Computed values

formula & space group & functional & volumetric mass density [g/cm³] & cohesion energy [eV/atom] & electronic density of states at the Fermi level N(E$_F$) [per eV per atom] \\
\hline
LiCu$_3$Fe$_4$O$_{12}$ & #204 & DFT (r2SCAN) & 5.56 & 4.54 & 0.19 \\